First-principles data

compound & space group & case & functional & result \\
\hline
TiNiSi$_{2}$ & P4/mmm & Co on the Ni site (CoNi), 1 in 8 & GGA-PBE & a-axis lattice constant 3.807 angstrom; unit-cell parameter c 3.539 angstrom; average bond length at the dopant site (12 nearest neighbors) 2.608 angstrom; volumetric strain based on volume per atom -0.160 % \\
AgAuO & Cmme & - & GGA-PBEsol & a-axis lattice constant 6.357 angstrom; b 7.607 angstrom; unit-cell parameter c 4.245 angstrom \\
Ti$_{2}$PtNiSi$_{2}$ & Pmn2$_{1}$ & - & GGA-PBEsol & a-axis lattice constant 3.703 angstrom; b 6.197 angstrom; unit-cell parameter c 7.176 angstrom \\
YScAlN$_{3}$ & P3m1 & Pb on the Al site (PbAl), 1 in 4 & GGA-PBEsol & a-axis lattice constant 3.218 angstrom; unit-cell parameter c 7.834 angstrom; average bond length at the dopant site (6 nearest neighbors) 2.285 angstrom; volumetric strain based on volume per atom 4.104 % \\
Cd$_{5}$S$_{3}$Se$_{2}$ & R3m & Cl on the S site (ClS) (site 1 of 3), 16.7% Cl & GGA-PBEsol & a-axis lattice constant 4.215 angstrom; unit-cell parameter c 52.26 angstrom; average bond length at the dopant site (4 nearest neighbors) 2.756 angstrom; volumetric strain based on volume per atom 2.572 % \\
Co$_{2}$NiSi$_{6}$ & P$\bar{3}$m1 & - & GGA-PBEsol & a-axis lattice constant 3.773 angstrom; unit-cell parameter c 9.191 angstrom \\
magnesium metasilicate & C2/m & - & GGA-PBEsol & a-axis lattice constant 10.69 angstrom; b 2.800 angstrom; unit-cell parameter c 6.336 angstrom; ∠(a, c) of the conventional cell 104.8 degrees \\
Al2Sc5N7 & I-4m2 & - & GGA-PBEsol & a-axis lattice constant 3.329 angstrom; unit-cell parameter c 33.12 angstrom \\
Al$_{2}$AsP & P3m1 & In on the Al site (InAl) (site 5 of 6), 1 in 18 & DFT-LDA & a-axis lattice constant 3.933 angstrom; unit-cell parameter c 19.28 angstrom; average bond length at the dopant site (4 nearest neighbors) 2.564 angstrom; volumetric strain based on volume per atom 1.105 % \\
MgZn$_{5}$O$_{6}$ & P3m1 & - & GGA-PBEsol & a-axis lattice constant 3.246 angstrom; unit-cell parameter c 15.59 angstrom \\
BiCuSeO & P4/nmm & Sb substituting for Se, 1 in 8 & GGA-PBEsol & a-axis lattice constant 3.901 angstrom; unit-cell parameter c 9.065 angstrom; average bond length at the dopant site (4 nearest neighbors) 2.582 angstrom; volumetric strain based on volume per atom 2.143 % \\
indium & - & (0001) thin film, about 8 Å thick & GGA-PBEsol & a-axis lattice constant 3.302 angstrom; average nearest-neighbor distance 3.272 angstrom; thickness between the outermost atoms 5.319 angstrom \\